Simulation summary

CsCrS2 (R-3m), (11-20) surface, 7.3-Å-thick slab
functional: DFT-LDA
E_vac − E_CBM: 2.56 eV

GaSe (P-6m2), sheet, 1 layer
functional: LDA+SOC
E_vac − E_CBM: 4.18 eV
measured: GaSe (phase not stated): electron affinity = 3.35 eV

HfSSe (P3m1), two-dimensional crystal, number of layers: 2
functional: PBE+D3(BJ)
E_vac − E_CBM: 5.08 eV

LaYO3 (P3m1), (11-20) surface, 7.6-Å-thick slab
functional: PBE0@PBE
E_vac − E_CBM: 0.78 eV

rock-salt BaS, (110) surface, 6.7-Å-thick slab
functional: DFT (PBEsol)
E_vac − E_CBM: 2.32 eV
measured: BaS (cubic, Fm-3m): electron affinity = 0.84 eV (800 K)

In2GaSe2S (Cm), two-dimensional crystal, number of layers: 2
functional: PBEsol+D3
remark: doubtful
E_vac − E_CBM: 4.39 eV

SnGe (Pmma), (001) surface, film thickness: 6.2 Å, termination: H
functional: DFT (PBEsol)
E_vac − E_CBM: 4.25 eV

Na3SbS4 (I-43m), (001) surface, 17.8 Å film
functional: r2SCAN meta-GGA
E_vac − E_CBM: 3.96 eV

SnBiSbTe4 (R3m), two-dimensional crystal, 1L nanosheet
functional: HSE06 hybrid DFT
remark: doubtful
E_vac − E_CBM: 4.22 eV

zircon LuVO4, (110) surface, 9.9-Å-thick slab
functional: HSE06 hybrid DFT
E_vac − E_CBM: 4.55 eV

K4ZnP2 (R-3m), (11-20) surface, 5.7-Å-thick slab
functional: LAK
E_vac − E_CBM: 1.52 eV

Li2SiO3 (Cmc21), (110) surface, 4.6 Å film
functional: DFT (PBE)
E_vac − E_CBM: 2.46 eV